With r²SCAN+rVV10, we obtain for ZnIn16Al14SiP32 in P1 an atomic volume of 22.6 Å3/atom.

With DFT-r2SCAN, we obtain for a (100) slab of FeSi-type MnSi a r2SCAN-calculated energy of nondissociative adsorption of NH3 of -0.98 eV.

With the study of a defect (r²SCAN, against HSE06's band edges), we obtain for Cl_i in BeSiO3 in Ibam a formation energy of the defect with the Fermi level at mid-gap, under growth conditions that favour it of 4.18 eV and a formation energy of interstitial Cl at mid-gap, referenced to elemental Cl of 2.98 eV.

With r²SCAN+rVV10, we obtain for Ca6Bi2S9 in Cmcm a computed E_g^dir of 2.65 eV.

Calculations on a (02-21) slab of Ti4Mo3Co in R-3m with DFT-r2SCAN yield a surface energy of 2.51 J/m2.

Calculations on Y4Mg4ON2Se5BrF in P-1 with r²SCAN+rVV10 yield a mass density of 4.78 g cm⁻³ and an E_coh per atom of 5.12 eV/atom.

Calculations on LaPd6ThS8 in Pm-3 with DFT-PBEsol yield a K_0 of 120 GPa.

With DFT-r2SCAN, we obtain for NiWO4 in P2/c a mass density of 8.00 g cm⁻³ and an energy above the convex hull of competing phases of -60 meV atom⁻¹.

With r²SCAN+rVV10, we obtain for CdI2-type HfS2 a hydrogenic donor binding energy of 43.8 meV, an a_B* of a hydrogen-like donor of 8.4 Å and a static relative permittivity ε_r screening a point charge of 20.4.

Calculations on Al3TiN4 in Pmn2_1 with DFT-r2SCAN yield a formation energy from the elements of -1.47 eV/atom.

With DFT-r2SCAN, we obtain for LuTi2N2 in Immm a mass density of 7.57 g cm⁻³, an energy above the convex hull of competing phases of 59 meV atom⁻¹, an E_coh per atom of 6.30 eV/atom and a DOS at the Fermi level of 0.49 per eV per atom.

With DFT-r2SCAN, we obtain for CaIn2O4 in Fd-3m a K_0 of 134 GPa.